Within LAK on r2SCAN geometries, 4H-SiC (P63mc) with Be on 6.25% of the C sites (3.0×10²¹ cm⁻³) (periodic array of neutral dopants, site beside 4 Si (quasi-cubic), at the undoped r2SCAN lattice, site symmetry 3m, no spin-orbit coupling) (remark: not checked against measurements; another form is close in energy, and other methods may prefer it; the valence band edge is ill-defined) is found to have a computed average energy above EV of the second-lowest minority-spin defect band in the gap of 1.01 eV, a computed bottom of the second-lowest minority-spin impurity band in the gap above the valence band edge of 0.68 eV, a computed maximum energy of the second-lowest minority-spin in-gap impurity band above the VBM of 2.33 eV, an occupancy of the second-lowest minority-spin band of impurity states in the forbidden gap of 81 %, a Be share of the second-lowest minority-spin impurity band in the gap of 30 % and a fraction of the second-lowest minority-spin in-gap impurity band localized on the neighbors of Be of 33 %.